DFT results

[optB88-vdW//r²SCAN+rVV10] bare TiN(100), reaction RuO4 → RuO3* + O* at a full inhibitor layer of trimethoxy(phenyl)silane (bound by SiPh(OMe)3 → SiC8H11O2* + CH3O*; 1.1 per nm²), less one molecule per cell,, 1.78 nm² cell (remark: not checked against measurements; other bonds change too): reaction energy from the separated reactants to the adsorbed products = -8.30 eV
[rev-vdW-DF2] surface reaction C₂H₂* → CHC* + H* on the Si-terminated PtSi(011) surface (axes b < a < c) (remark: not checked against measurements): Δ_rE for separately adsorbed species = 0.66 eV